{"formula": "lanthanum palladium copper germanide La₂PdCuGe₂", "sg": "No. 187", "xc": "HSE12", "mean density of states in a window of roughly ±0.4 eV centred on EF [states/eV per atom]": 0.307}
{"formula": "CsI4", "sg": "P21/c", "xc": "GGA-PBEsol", "mean atomic volume [Å³/atom]": 45}